Computed values

Within HSE06, K2NbVS4 (Pmma, orthorhombic) is found to have a calculated least direct gap of 1.32 eV.
KLa(CO3)2 (P-42_1m, tetragonal) was studied in r2SCAN, where its calculated least direct gap equals 5.02 eV.
Cs2RbHgF5 (P4mm, tetragonal) was studied in r2SCAN, where its calculated least direct gap equals 3.56 eV.
Within PBE, PbVOF5 (I4, tetragonal) is found to have a calculated least direct gap of 2.40 eV.
Within HSE06, KVN2 (I-42d) is found to have a calculated least direct gap of 1.82 eV.
CsAuO2 (Cmcm, orthorhombic) was studied in HSE06, where its calculated least direct gap equals 3.65 eV.
orthorhombic perovskite yttrium indium oxide was studied in r2SCAN, where its calculated least direct gap equals 3.43 eV.
ordered FeSe0.5S1.5 (Pmn2_1, orthorhombic) was studied in HSE06, where its calculated least direct gap equals 2.59 eV.
LiSrYF6 (P3, trigonal) was studied in HSE06, where its calculated least direct gap equals 10.02 eV.
Within r2SCAN, RbFe(SO4)2 (C2/m, monoclinic) is found to have a calculated least direct gap of 1.92 eV.
BaAg2S2 (P-3m1, trigonal) was studied in HSE06, where its calculated least direct gap equals 1.97 eV, its density equals 5.72 g/cm³ and its energy above competing phases equals 25 meV/atom.
SrDy2O4 (Pnma, orthorhombic) was studied in HSE06 (remark: 4f levels left out), where its calculated least direct gap equals 5.25 eV.
Within r2SCAN, Mg2Mo3O8 (P63mc) is found to have a calculated least direct gap of 1.99 eV.
NaBr2 (R-3m) was studied in HSE06, where its calculated least direct gap equals 2.91 eV.
ordered Sr0.5Ca0.5O2 (I-42d, tetragonal) was studied in HSE06, where its calculated least direct gap equals 5.28 eV, its density equals 3.83 g/cm³ and its energy above competing phases equals 42 meV/atom.
Within HSE06, Hg2PtI6 (P2_1/c, monoclinic) is found to have a calculated least direct gap of 1.54 eV.